Calculated properties

formula, space group, case, theory, calculated energy band gap [eV], experiment
CsSnH, "Ama2, orthorhombic", applied [010]–[100] shear of +2.25%, DFT-r2SCAN, 0.8, -
NiPt2Pd, "P4/mmm, tetragonal", -, DFT-r2SCAN, 0.0, -
ReMoS3Te, "P3m1, trigonal", -, optB88-vdW, 0.0, -
Ba2CaS3, Immm, -, SOGGA11, 2.5, -
KNaYScTe4, P2/m, -, HISS, 2.0, -
In3Ga2P2Sb3, C2, -, LMBJ, 0.9, -
Ge2SeTe, R-3m, -, DFT-HSE06, 0.5, -
CaLaPS, "R3m, rhombohedral", -, HISS, 1.7, -
FrAuS, Cmcm, -, PBE0, 2.9, -
SrPdH6, "R-3m, rhombohedral", lattice parameters set to SrNiH6 values, rSCAN, 1.9, -
Sc3Ru2Cu, "P4/mmm, tetragonal", -, DFT-HSE06, 0.0, -
In3AlAs3Sb, "Pmm2, orthorhombic", -, DFT-r2SCAN, 0.2, -
MgCu2SiS2TeSe, "P1, triclinic", -, optB88-vdW, 1.0, -
NaTbO2, I41/amd, -, DFT-HSE06, 4.5, -
copper scandium oxide (CuScO2), "Pna21, orthorhombic", -, DFT-PBEsol, 1.4, CuScO2 (phase not stated): optical gap 3.3 eV
ZrGe2O6, "P-31m, trigonal", -, r²SCAN+D3(BJ), 4.2, -
rocksalt titanium nitride, -, biaxially strained by +2% in the (111) plane, DFT-HSE06, 0.0, "unstrained TiN (rock-salt (B1), Fm-3m): band gap 0 eV (a metal, no gap)"
GaAl5SbAs5, P3m1, -, TPSSh, 0.9, -
chalcopyrite silver indium telluride, -, biaxially strained by -2.4% in the (100) plane, GW (G0W0@HSE06), 1.1, "unstrained AgInTe2 (I-42d): band gap 0.95 eV (300 K, thermal gap)"
TiWCu, "I4mm, tetragonal", lattice parameters set to TiWAl values, optB88-vdW, 0.0, -
TiSnO4, "I41md, tetragonal", -, DFT-HSE06, 3.5, -
HgRhNiIn, "F-43m, cubic", -, DFT-HSE06, 0.0, -
AuIrO2, "P63/mmc, hexagonal", -, DFT-HSE06, 2.0, -
LiCa2La3Co3Cu3, "C2, monoclinic", -, r²SCAN+rVV10, 0.0, -
LiNbO3-type magnesium metasilicate, -, 3 GPa, M06, 8.7, "MgSiO3 (enstatite, Pbca) at ambient pressure: band gap 8.8 eV (300 K, normal-incidence specular reflectance)"
perovskite KTO, -, uniaxial strain ε = -1% along [111], DD-r²SCANH, 4.2, KTaO3 (Pm-3m): band gap 3.5 eV (n-type)
In2Al2PAs3, "R3m, rhombohedral", lattice parameters set to In2Al2PSb3 values, DFT-PBEsol, 0.0, -
SrBO3, "P1, triclinic", -, DFT-HSE06, 5.6, -
Ni3GaSi2, "P6/mmm, hexagonal", -, DFT-HSE06, 0.0, -
AgCu2AuSn2, "I4mm, tetragonal", applied [110]–[001] shear of +5.4%, HISS+SOC, 0.0, -
Ta2Li, "P21/m, monoclinic", 5 GPa, DFT-r2SCAN, 0.0, -
Co2FeSi, Fm-3m, "-3.6% uniaxial strain along [001], other dimensions held", HSEsol, 0.0, -